When AlInN2 (space group P-4m2) is calculated with LDA (remark: doubtful: it includes the strain energy of another functional's geometry), the energy relative to the composition-weighted average of InN and AlN in their F-43m forms is 52.26 meV/atom.
We ran PBE+D2 on ordered Al0.75In0.25N (space group P-43m) and found that its energy relative to the composition-weighted average of InN and AlN in their F-43m forms is 67.18 meV/atom.